At the DFT-r2SCAN level, intermetallic YZnSn [No. 194] (+0.5% (0001) biaxial strain) (remark: doubtful: the k-mesh, or the interpolation on it, may be too coarse) shows a lattice constant c of 7.477 Å, a shortest Y–X distance (X in the first shell) of 3.236 Å, a maximum first-shell Y–neighbour separation r_max of 3.236 Å and a relative change in the (0001) interplanar spacing of -0.695 %.
At the MACE-MPA-0 (machine-learned potential) level, La2CuN3 (lanthanum copper nitride) [No. 71] shows a V/N of 15.1 Å³/atom.
At the WC level, Hf3TiBi2As2 [P-3m1] (P-3m1 order with 0% unlike pairs) (remark: doubtful: it includes the strain energy of another functional's geometry) shows a ΔEf of -0.65 eV per atom.
At the DFT-r2SCAN level, Pb2GeO4 [No. 62] (fixed Pb2SiO4 cell) shows an average nearest-neighbor distance of 1.917 Å and a mean bond length between the Ge site and its 4 nearest neighbours of 1.755 Å.
According to TM, K2LaReN4 (potassium lanthanum rhenium nitride) [No. 82] has a hole conductivity effective mass (directional harmonic mean) of 2.538 m_e.
At the DFT-PBEsol level, Pb5SnSe6 [P-3m1] (+2% uniaxial strain along [0001]) shows a V/N of 28.1 Å³/atom.
At the WC level, Ti4Mg2CN [No. 164] ([0001] axis strained uniaxially by -2%) shows a density of states within about 0.2 eV of the Fermi energy of 0.712 states/eV per atom.
At the DFT (LDA) level, KBrF6 [R-3m] shows a bulk modulus of 33 GPa.
At the BEEF-vdW level, ScNi3Si2 [P6/mmm] shows a calculated VBM–CBM gap of 0.00 eV.
According to AM05, Cr5B3 (chromium boride) [No. 140] (P = 12 GPa) has a density of states within about 0.4 eV of the Fermi energy of 0.777 states/eV per atom.
According to optPBE-vdW, intermetallic Mg2Zr2Sc [No. 139] has a V/N of 22.8 Å³/atom.
According to DFT (LDA), InGaB2N4 [I-42m] has a calculated direct gap Eg,dir of 2.054 eV.
According to DFT-PBEsol, YCoC (yttrium cobalt carbide) [No. 131] has a total magnetic moment per atom of 0.10 μB per atom.
At the r2SCAN+rVV10 level, ordered GeS0.25Se0.75 [No. 6] ([010] axis strained uniaxially by +2%) (remark: doubtful) shows a hole conductivity effective mass (directional harmonic mean) of 0.559 m_e.
At the DFT-HSE06 level, BaVMnP2 (barium vanadium manganese phosphide) [No. 119] (-2.25% equibiaxial strain in (001), other strain components zero) (remark: doubtful) shows a total magnetic moment per atom of 0.40 μB per atom.
According to PBEsol+D3(BJ), octafluoronaphthalene (C10F8) (P = 0.5 GPa) has a calculated direct gap Eg,dir of 2.966 eV.
According to SCAN, Sc3InAl2N6 (scandium indium aluminum nitride) [No. 38] has a calculated direct gap Eg,dir of 1.231 eV.
According to HSE06+D3, C7H6Cl4N2O2 [No. 9] has an effective mass of electrons of 3.72 m_e.
At the optB88-vdW level, intermetallic CoCuIn [No. 107] (P = 12 GPa) shows a calculated VBM–CBM gap of 0.00 eV.
According to DFT-PBEsol, Co6Ge5Al [No. 65] has a V/N of 11.8 Å³/atom.
At the DFT-PBEsol level, Ir3Sn7 [Im-3m] shows a density of states within about 0.4 eV of the Fermi energy of 0.286 states/eV per atom.
According to DFT-r2SCAN, ordered Co2Si0.5Ge0.5 [No. 31] has a density of states within about 0.4 eV of the Fermi energy of 0.709 states/eV per atom, a spin polarization near the Fermi level of -40.09 %, a Hill-averaged shear modulus GH of 101.2 GPa, a Hill Young's modulus EH of 262.7 GPa, a highest spin moment of any atom of 1.155 μB and an isotropic Poisson ratio (VRH) of 0.298.
At the DFT-HSE06 level, intermetallic Cr2Pd3Pt3 [No. 69] (remark: not the ground state) shows a total magnetic moment per atom of 0.14 μB per atom.
At the DFT-r2SCAN level, LiRb2AsF6 [No. 225] shows a V/N of 14.6 Å³/atom.